At the HSE06 level, Ba3LaAg4 in P4/mmm shows a density of states within about 0.2 eV of the Fermi level of 0.713 states/eV per atom.
At the r2SCAN level, NiCu3Al in I4mm (at a pressure of 5 GPa) shows a computed band gap of 0.00 eV.
According to PBEsol, Mg3Pb3Cu4In4 in Cm (Cm configuration, 38% heteroatomic pairs) has a density of states within about 0.4 eV of the Fermi level of 0.356 states/eV per atom.
According to optB88-vdW, LaTlS2 in R-3m has a formation energy of -1.73 eV per atom.
According to r2SCAN, Li2Ba2PBi in P-6m2 has a hole mass (harmonic mean over directions) of 0.290 m_e.
According to HSEsol, NiCuAl in Imma (remark: doubtful: the k-mesh, or the interpolation on it, may be too coarse) has a density of states within about 0.2 eV of the Fermi level of 0.374 states/eV per atom.
At the PBEsol+DMFT level, MoFeIr2 in Pmmm (remark: not the ground state) shows a largest lasting moment of a d shell in the paramagnet of 2.023 μB and a largest instantaneous moment of a d shell of 2.489 μB.
According to PBEsol, Sb2Al5P4As3 in R3m has a formation energy of -0.19 eV per atom.
According to r2SCAN+rVV10, NbCr3C2N2 in C2/m has a density of states within about 0.2 eV of the Fermi level of 0.337 states/eV per atom.
According to HSE06, Rb2Ag2ZrSe4 in C222 has a density of 4.712 g/cm³, a mean distance to the nearest neighbour of 2.819 Å, a lattice constant a of 6.306 Å, a lattice constant b of 14.12 Å, a lattice constant c of 6.284 Å and a mean distance from the Zr site to its 4 nearest neighbours of 2.540 Å.
According to r2SCAN+SOC, In5AlN4Sb2 in P3m1 has a density of states within about 0.4 eV of the Fermi level of 0.229 states/eV per atom.
According to r2SCAN, LaCdGa in P63/mmc has a density of 6.921 g/cm³, a mean distance to the nearest neighbour of 2.943 Å, a lattice constant a of 4.719 Å, a lattice constant c of 7.987 Å and a mean distance from the Cd site to its 3 nearest neighbours of 2.725 Å.